Q: What does r2SCAN with HSE06 band edges give for Ge on As's site in skutterudite CoAs3 (space group Im-3) (in the growth that favours it most)?
A: The defect formation energy at the valence band maximum (q = 0) is -0.10 eV and the defect formation energy at the valence band maximum (q = -1) is -0.10 eV.

Q: What does r2SCAN+rVV10 give for a (001)-oriented surface of CsBrF (space group I4/mmm) (outermost layer F, subsurface Cs)?
A: The γ_surf is 0.24 J/m².

Q: What does HSE give for H at an interstitial site paired with Mg on the Hf site in ferroelectric orthorhombic hafnium oxide (remark: the host may rearrange around Mg_Hf–H_i(+1))?
A: The total magnetic moment in charge state +1 is 0 Bohr magnetons.

Task: estimate the r²SCAN result for a (101)-oriented surface of SnZn₂SiAs₄ (space group I4̄) (outermost layer As, subsurface Zn, from the bulk band edges).
Answer: ionisation energy 5.06 eV

Task: estimate the r²SCAN result for the (111) surface of Sr2Pt2Ge (space group Fdd2) (ending in half a plane of SrPt over Sr).
Answer: E_vac − E_F 2.56 eV

Task: estimate the r²SCAN result for the (110) surface of chalcopyrite MgSiAs2 (space group I-42d) (ending in As over MgSi).
Answer: calculated band gap energy at the crystal face 1.09 eV

Task: estimate the r2SCAN+rVV10 result for Sn₂CdBeAs₄ (space group I4̄2m).
Answer: formation energy relative to the convex hull 10 meV atom⁻¹, atomisation energy per atom 3.26 eV/atom, crystallographic density D_x 5.53 g/cc and formation energy with SOC -0.206 eV/atom

Q: What does r²SCAN give for the (100) surface of HfVGe (space group P4/nmm) (ending in HfVGe over HfVGe)?
A: The direction-averaged surface stress (tensile positive) is 2.4 N/m.